Zr_Rh in Rh(111) (site depth 2.2 Å); rev-vdW-DF2; z(Zr) − z(top atoms of clean surface): -2.05 Å; off-site relaxation distance of zirconium: 0.10 Å; distance from the zirconium atom to its nearest rhodium neighbor: 2.67 Å; Bader charge on Zr: 1.60 e; maximal displacement magnitude among host atoms: 0.11 Å
single Zr-for-Al substitution 2.5 Å under the mixed Al–Sc termination of Al3Sc(111); rev-vdW-DF2; z(Zr) − z(top atoms of clean surface): -2.39 Å; off-site relaxation distance of zirconium: 0.12 Å; distance from the zirconium atom to its nearest aluminum neighbor: 2.88 Å; distance from the zirconium atom to its nearest scandium neighbor: 2.94 Å; Bader charge on Zr: 0.40 e; maximal displacement magnitude among host atoms: 0.20 Å
single Zr-for-Ni substitution 0.3 Å under the mixed Ni–Si termination of NiSi(111), indexed with b < a < c, Zr off-site after relaxation; rev-vdW-DF2 (remark: a host atom moved far off its site); z(Zr) − z(top atoms of clean surface): -0.32 Å; off-site relaxation distance of zirconium: 1.08 Å; distance from the zirconium atom to its nearest silicon neighbor: 2.53 Å; distance from the zirconium atom to its nearest nickel neighbor: 3.04 Å; Bader charge on Zr: 1.34 e; maximal displacement magnitude among host atoms: 1.42 Å